DFT-PBEsol run on FePdS2 (P-6m2), under 4 GPa pressure (remark: doubtful) finished: lattice constant c = 7.240 Å
r2SCAN+D3(BJ) run on Ga8Se5S3 (P3m1), -1% biaxial strain in the (0001) plane (remark: doubtful) finished: lattice constant c = 31.84 Å, strain normal to the (0001) plane = 0.394 %